non-crystalline SiO2 with 4.1 surface OH groups per square nanometer, HfCl4 adsorbed on a full inhibitor layer of butyltrihydroxysilane (bound by Si(nBu)(OH)3 + H* → SiC4H11O2* + H2O; 2.8 per nm²), less one molecule per cell,, cell footprint 1.45 nm², gas pressure set to 10 Pa by transition-state theory on HSE06-D3(BJ)//r²SCAN+rVV10 (remark: not checked against measurements; one patch of a glass that a learned potential made; the slab has a lower form; with estimated vibrations) → log10 of the fractional coverage of physisorbed or chemisorbed intact molecules in equilibrium with the gas at 250 °C, not counting reactions 0.0